At the vdW-DF3-opt2 level, ordered Ca₂PCl₀.₅I₀.₅ (R3̄m, #166) (remark: doubtful: it includes the strain energy of another functional's geometry) shows a formation energy per atom of -1.71 eV per atom.
According to HSE06+D3(BJ), C₄H₆N₄O₃Te₂ (P1̄, #2) has a formation energy per atom of -0.07 eV per atom.
According to GGA-PBEsol, LiTiRhSn (F4̄3m, #216) has a formation energy per atom of -0.71 eV per atom.
According to MACE-MPA-0 (machine-learned potential), CdZrSi₂O₇ (C2, #5) has a formation energy per atom of -2.81 eV per atom.
According to r²SCAN, In₅P₂BiSb₂ (R3m, #160) has a formation energy per atom of -0.19 eV per atom.
According to MS-B86bl, Ir₂Si (P6̄2m, #189) has a formation energy per atom of -0.26 eV per atom.
According to r²SCAN, La₃Al₂In₄ (C2/m, #12) has a formation energy per atom of -0.60 eV per atom.
According to r²SCAN+D3(BJ), BiAs₅S₂Te₇ (Cm, #8) has a formation energy per atom of -0.03 eV per atom.